formula & case & method & remark & result \\
\hline
r-TiO$_2$ (rutile phase) & (101) film strained 50% of the way to the lattice of MoO2, space group P1, the ideal rutile cell's axes & r²SCAN+rVV10 & not checked against measurements; its symmetry isn't settled; undoped rutile TiO2 comes out much too soft & mean polar off-centring of titanium along the a axis 0.001 Å; average polar displacement of Ti along b 0.000 Å; average polar displacement of Ti along c 0.000 Å; P$_{ion}$ (formal charges) 0.2 μC cm⁻² \\
rutile-phase TiO$_2$ containing 2 In and 1 Mo in place of Ti atoms per 8 formula units & stress-free Imm2 phase, lowest-energy configuration sampled, parent rutile axes ordered a ≤ b & r²SCAN+rVV10 & not checked against measurements; undoped rutile TiO2 comes out much too soft; includes local shifts around the defects & mean polar off-centring of titanium along the a axis 0.049 Å; average polar displacement of Ti along b 0.049 Å; average polar displacement of Ti along c 0.000 Å \\
perovskite-phase SrTiO$_3$ with 1 gallium substituted for titanium and 1 hydrogen interstitial for every 4 formula units & min-energy config. found, stress = 0, SG Pm, axes a$_{pc}$ ≤ b$_{pc}$ ≤ c$_{pc}$ & r²SCAN+rVV10 & not checked against measurements; omits the quantum motion that keeps real SrTiO3 non-polar; includes local shifts around the defects & mean polar off-centring of titanium along the a axis 0.005 Å; average polar displacement of Ti along b 0.000 Å; average polar displacement of Ti along c 0.118 Å \\
oxygen-deficient Ga-doped rutile TiO$_2$ (2 Ti-site Ga and 1 O vacancy in 8 f.u.) & most stable arrangement found, (001)-oriented film, +2% in-plane biaxial strain, P1 symmetry, axes of the ideal rutile cell, a ≤ b & r²SCAN+rVV10 & not checked against measurements; undoped rutile TiO2 comes out much too soft; includes local shifts around the defects & mean polar off-centring of titanium along the a axis 0.071 Å; average polar displacement of Ti along b 0.040 Å; average polar displacement of Ti along c 0.071 Å \\